First-principles data

Compound	Case	Method	Remark	Result
gaseous MoCl(CO)2	name: dicarbonylchloromolybdenum	PBE0-D3(BJ)//ωB97X-D3(BJ)	not checked against measurements; a ground state's spin is unsure	vertical ionization energy 8.50 eV; adiabatic ionization energy 7.92 eV; vertical electron affinity 2.06 eV; adiabatic electron affinity 2.45 eV
gaseous Ru(Me-amd)(CO)	name: carbonyl(N,N'-dimethylacetamidinato)ruthenium	B2GP-PLYP-D3(BJ)//ωB97X-D3(BJ)	not checked against measurements	vertical ionization energy 6.89 eV; adiabatic ionization energy 6.57 eV; vertical electron affinity 0.67 eV; adiabatic electron affinity 1.16 eV; anion vertical detachment energy 1.73 eV
gaseous GaMe2(NH2)	name: amidodimethylgallium	ωB97M-V//ωB97X-D3(BJ)	-	vertical ionization energy 9.32 eV
gaseous Ta(O)H	name: hydridooxotantalum	ωB97M-V//ωB97X-D3(BJ)	not checked against measurements; a ground state's spin is unsure	vertical ionization energy 7.85 eV; adiabatic ionization energy 7.74 eV; vertical electron affinity 1.32 eV; adiabatic electron affinity 1.37 eV
gaseous GaH3(OMe2)	name: (dimethyl ether)trihydridogallium	ωB97M-V//ωB97X-D3(BJ)	not checked against measurements	vertical ionization energy 10.07 eV; adiabatic ionization energy 8.93 eV
gaseous BH2(vinyl)	name: vinylborane	ωB97M-V//ωB97X-D3(BJ)	not checked against measurements	vertical ionization energy 10.83 eV; adiabatic ionization energy 9.84 eV; vertical electron affinity 0.09 eV; adiabatic electron affinity 0.31 eV; anion vertical detachment energy 0.36 eV
gaseous BF3	name: boron trifluoride	ωB97M-V//ωB97X-D3(BJ)	unsure, as CCSD(T) disagrees	vertical ionization energy 15.53 eV
gaseous GaH3(AsH3)	name: (arsine)trihydridogallium	PBE0-D3(BJ)//ωB97X-D3(BJ)	not checked against measurements	vertical ionization energy 10.07 eV; adiabatic ionization energy 9.02 eV; adiabatic electron affinity (the anion is in loosely held pieces) 0.57 eV; anion vertical detachment energy (the anion is in loosely held pieces) 2.55 eV